Calculated properties

Crystal & Case & Method & Remark & Potential energy referenced to the undisturbed surface and a distant projectile [eV] \\
\hline
initially bare Cu(111), after adding 9.1 Cl per nm² & one impact of a neutral 35 eV Ar atom, incident along the normal, aimed at a point 0.1 Å from the middle of the widest gap between the top atoms, on a line that passes 0.09 Å from Cu 0.5 Å below the top and 1.39 Å from Cu 2.5 Å below the top, slab at 0 K, at the moment of the greatest force on the projectile & r2SCAN+rVV10 on r2SCAN geometries & not checked against measurements; one trajectory, not a mean & 22.64 \\
NH2/NH-terminated amorphous Si3N4 after structural rearrangement & one impact of a neutral 50 eV Ar atom, 55° from the surface normal, b = 1.34 Å from H (2.4 Å below top) and b = 1.36 Å from N (3.0 Å below top), T_slab = 0 K, at the peak-force instant of the projectile & PBEsol on r2SCAN geometries & not checked against measurements; one trajectory, not a mean; a learned potential made the glass & 20.95 \\